Simulation summary

HISS+SOC gives Cd₂PbO₄ [C2/m] a computed lowest direct bandgap of 2.008 eV.
r2SCAN gives LaCoPt₂Al₂ [Cccm] a computed bandgap of 0.00 eV.
PBEsol predicts that ordered Ga₀.₂₅In₀.₇₅As [P2/m] has a lowest zone-center optical phonon frequency (negative if imaginary) of 28.62 cm⁻¹.
HSE06 gives LaAs₂P [Pm] (remark: doubtful: it includes the strain energy of another functional's geometry) a formation enthalpy of -0.90 eV/atom.
r2SCAN predicts that ordered Hf₀.₅Zr₀.₅H₂ [P4/mmm] has a volume per atom of 8.9 Å3/atom.
r²SCAN+D3(BJ) predicts that Cd₃SnSe₄ [I4̄2m] (ε_[100] = +1%, uniaxial) has a computed lowest direct bandgap of 1.786 eV.
r²SCAN+D3(BJ) predicts that ScI₃ [R3̄] ((0001) plane strained biaxially by +1.5%) has a lowest zone-center optical phonon frequency (negative if imaginary) of 43.43 cm⁻¹.
r2SCAN gives AgCuSi [F-43m] a ρ_calc of 6.908 g/cm^3, a mean distance to the closest neighbouring atom of 2.497 Å, a unit-cell edge length a of 5.767 Å and an average Ag-site bond length (4 nearest neighbors) of 2.497 Å.
r²SCAN+D3(BJ)-ATM gives CdPt₅Sb [P4/mmm] a formation enthalpy of -0.32 eV/atom.
PBEsol gives BaSn2O3 [C2/c] a me* of 0.66 m_e.
r2SCAN predicts that MgZn₃SeSTe₂ [Pm] has an orientationally averaged effective hole mass (harmonic average) of 0.321 m_e.
LDA gives BiSb3S2Te4 [R3m] (remark: doubtful: the gap is so narrow that the bands may be inverted) an orientationally averaged effective hole mass (harmonic average) of 0.114 m_e.
PBEsol gives PdTeSe [Pmn2₁] a density of states within about 0.2 eV of the Fermi energy of 0.525 states/eV per atom, a direction-averaged Drude plasma frequency of 3.758 eV and a ρ0λ averaged over transport directions of 18.39 10⁻¹⁶ Ω m².
r²SCAN+SOC predicts that Mg₂ZrN₂ [P3̄m1] has a volume per atom of 13.7 Å3/atom.
PBEsol gives Cs2ZnGeTe4 [I-42m] a volume per atom of 35.5 Å3/atom.
PBEsol predicts that Ba₂LuBiO₆ [Fm3̄m] has a volume per atom of 15.3 Å3/atom.
PBEsol predicts that MgHgZnTe₃ [Pmm2] has a computed lowest direct bandgap of 0.611 eV.
r2SCAN predicts that Sr₆AsN [C2/m] (ε_[100] = -1%, uniaxial) has a volume per atom of 39.9 Å3/atom.
PBEsol predicts that LaYO2H2 [P-4m2] (remark: without LO-TO splitting) has a highest Γ-point phonon frequency of 1123 cm⁻¹.
HISS+SOC gives LuScAu₂O₆ [P2/m] (at the lattice parameters of ScGaAu₂O₆) a computed bandgap of 2.94 eV.
r2SCAN predicts that TiVNi6 [Cmmm] has a density of states within about 0.2 eV of the Fermi energy of 0.665 states/eV per atom.
r2SCAN predicts that Cs₅H₃F₂ [C2/m] ((001) plane strained biaxially by -2.4%) has a largest Cs–ligand distance in the first coordination shell of 3.175 Å and an out-of-plane strain ε⊥ for the (001) orientation of 1.733 %.
r2SCAN gives BaPd2Al [P63/mmc] a ρ(300 K) of 22.0 μΩ cm.
AM05 predicts that K₃TaS₂Se₂ [Fmm2] has a computed bandgap of 2.31 eV.